Within DFT (r2SCAN), Ru diffusing by the vacancy mechanism in rhodium (Rh) (space group Fm-3m) (on the Rh sublattice, in a pair with one Rh vacancy) is found to have a QTAIM (Bader) net atomic charge of Ru at the saddle point of 0.38 e, a magnetic moment of Ru at the transition state of 1.69 Bohr magnetons, a relaxation volume at the saddle point of -1.4 Å3 and a shortest Ru–Rh separation in the transition-state geometry of 2.45 angstrom.
Mn(Si) in zinc-blende silicon carbide (defect charge +1, spin moment 2 μ_B, concentration 1·10²⁰ cm⁻³, neglecting scattering by free electrons and holes) was studied in HSE06 (partly with r2SCAN force constants) + T-matrix and Boltzmann transport (remark: the same calculation in r2SCAN missed its lab check on dopants that give free carriers; the defect's scattering is probably a little low; leaves out scattering by the defect's spin or reorientation; may not be converged in the phonon mesh; from a small supercell, whose images affect the defect strongly), where its lattice thermal conductivity κ_L at 300 K including only the force-constant perturbation of the defect equals 376 W m-1 K-1.
interstitial H near the interface of nitrided SiO2 on 4H-SiC(11-20) (1.5 Å into the 4H-SiC from interface 2, bonded to 1 N at charge +1, bonded to 2 Si at charge -1) was studied in TASK (remark: one site in one model; its depth differs with its charge; the same calculation in HSE06 missed its lab check), where its (+1/-1) charge transition level above the VBM of 4H-SiC equals 1.68 eV.
Mg(Hf) in m-hafnium oxide (total magnetic moment 0 μB for q = 0 and 1 μB for q = -1) was studied in DD-r2SCAN (remark: one charge is never the lowest (negative U); the carrier changes its orbital on the way; one vibration describes it poorly; from an extrapolated curve; such barriers missed their lab check, and real ones can be far lower), where its Marcus barrier for electron capture in charge state 0 equals 0.09 eV.
Within DFT (r2SCAN), Mn segregant at the Ta-terminated Cu(111)/WC-type TaN(0001) coincidence interface (one solute atom per 0.66 nm², with TaN strained -0.6% and -0.6% to fit a 4:3 surface-cell match at 30° rotation) (remark: not checked against measurements; an idealized interface, with no sites tried inside the TaN; the host has moments that may be an artifact; the conductor would break within itself first) is found to have a solute free-surface segregation energy, Cu fracture surface vs bulk Cu substitutional site (negative if favourable) of -0.13 eV.
Within DFT (LDA), wurtzite GaN doped with 33.3% In on the cation sites (single-domain (0001) epitaxial film, -2% biaxial strain, alloy modeled by one Ga32In16N48 SQS) (remark: not checked against measurements) is found to have an elastic tensor component C11 of 332 GPa, an elastic tensor component C12 of 155 GPa, an elastic tensor component C13 of 112 GPa, an elastic tensor component C33 of 376 GPa and an elastic tensor component C44 of 72 GPa.
Ga(i) in IGZO (InGaZnO4) (space group P2/m) (Ga and Zn ordered in rows, charge +3, atom: Ga with 5 O at 1.86 to 2.05 Å and 1 Zn at 2.61 Å, part of the defect) was studied in r2SCAN ΔSCF (remark: such values missed their lab check, which had only other elements; metastable, as the same atoms form a lower defect), where its Ga 2p core-level shift relative to the perfect crystal equals 1.35 eV, its initial-state contribution to the Ga 2p core-level shift relative to the perfect crystal equals 1.38 eV and its final-state term of the Ga 2p CLS (referenced to the defect-free bulk) equals -0.03 eV.
a substrate-free Hf0.5Zr0.5O2 film with a thickness of 6 cation layers, cut parallel to the (010) plane of the polar Pca21 crystal (c is the polar axis, cation planes alternate between Hf and Zr, 1×2 surface unit cell, nothing adsorbed) was studied in r2SCAN on r2SCAN+rVV10 geometries (remark: not checked against measurements), where its polymorph energy of the bulk from which the slab was cut, measured from the monoclinic (P21/c) bulk equals 54.6 meV per cation.
Within DFT (PBEsol), H(i) in zinc-blende indium arsenide (space group F-43m) (in the q = +1 charge state) (remark: the host's gap nearly or wholly closes in this functional; rough, as an atom is too loosely held to be harmonic) is found to have a bond-stretching force constant k between H and its nearest As neighbor of 13.2 eV/Å², a bond-stretching force constant k between H and its nearest In neighbor of 0.7 eV/Å² and a k_stretch(H–In) for the 2nd–4th closest In atoms to H of 0.0 eV/Å².
Within B3LYP-D4/C-PCM, the sixth transition state in the aqueous cleavage of the Si-N bond of Si(NH2)2F-NHSiH3 (a cluster model of silicon nitride) by acid hydrolysis with H3O⁺ (6 further explicit waters, etchant at 1 mol/L, associative path; at this point: 2 H transfers) is found to have a Si–N distance to the leaving group of 1.838 angstrom and a modulus of the imaginary frequency ω_i of 616 cm^-1.
Within optB88-vdW//r2SCAN+rVV10, the reaction [C6H13S]* + MoCl5 → Cl* + [C6H13S]MoCl4 at a full inhibitor layer of hexanethiol (bound by HexSH + OH* → C6H13S* + H2O; 4.5 per nm²), less one molecule per cell, on a-Al2O3 with an OH site density of 7.2 sites/nm² (supercell area of 1.11 nm²) (remark: not checked against measurements; in the adsorbed product the ligand only bridges to the surface; one patch of a glass that a learned potential made; the slab has a lower form) is found to have a ΔE_r for forming the adsorbed products from the non-interacting reactants of -1.70 eV.
Within HSE06-D3(BJ)//r2SCAN+rVV10, the reaction O-H* + MoO2Cl2 → O-MoO2Cl* + HCl on a-Ta2O5 with an OH site density of 4.7 sites/nm² (supercell area of 1.27 nm²) (remark: not checked against measurements; one patch of a glass that a learned potential made; other bonds change too; the slab has a lower form) is found to have a ΔE_r for forming the adsorbed products from the non-interacting reactants of -1.43 eV, an overall energy change of reaction from isolated reactants to isolated products of -1.05 eV and a by-product desorption energy of 0.38 eV.